1. monoclinic ZnCu₂GeTe₃S (Cm, no. 8), +3.6% uniaxial strain along [010]: r2SCAN meta-GGA energy relative to the unstrained cell 7.488 meV/atom, uniaxial stress, positive in tension 2.641 GPa
2. rutile SnO₂, +2.4% uniaxial strain along [100]: rigid-ion Morse (force field) energy relative to the unstrained cell 3.857 meV/atom, uniaxial stress, positive in tension 4.369 GPa